Simulation summary

Compound & Symmetry & System & Functional & Remark & Heat of formation [eV atom⁻¹] \\
\hline
Cd2STe & P-4m2 & - & PET-MAD-S 1.6 (machine-learned potential) & - & -0.67 \\
B2AsSb & R3m & - & PET-OMAD-S (machine-learned potential) & - & 0.23 \\
ZnHgSeS & R3m & 1/1 superlattice & PBEsol+D3 & - & -0.41 \\
NbTaAsP & Pmn2_1 & 2/2 superlattice & PET-OMat-S (machine-learned potential) & - & -0.77 \\
TiZrSiGe & Pm & - & LDA & - & -0.85 \\
PdRuNi2Ge2Si2 & Pm & 1 + 1 superlattice & r²SCAN+rVV10 & - & -0.43 \\
TiHfSiGe & Pm & - & PBE & - & -0.70 \\
Ni3SeS & P3 & 3 + 3 superlattice & PBEsol & - & -0.38 \\
InGaS2 & - & sheet & PET-MAD-S 1.6+D3(BJ) (machine-learned potential) & - & -0.71 \\
Zn6SSe5 & Cm & - & PBE & - & -0.72 \\
Zn2Al2Ni3Mn & P4mm & 2/2 superlattice & PBE & doubtful: it includes the strain energy of another functional's geometry & -0.35 \\
Cd2SeSO8 & C2/m & 2/2 superlattice & LDA & doubtful: it includes the strain energy of another functional's geometry & -1.37 \\
PdBrCl & P3m1 & 3/3 superlattice & vdW-DF-cx & - & -0.48 \\
TaSbNb2C2S2 & Pmn2_1 & 2/2 superlattice & AM05 & - & -0.15 \\
GaAlNb6 & P-4m2 & 2/2 superlattice & PBEsol & - & -0.20 \\
Ti2AlBi & Pmma & - & LDA & doubtful & -0.10 \\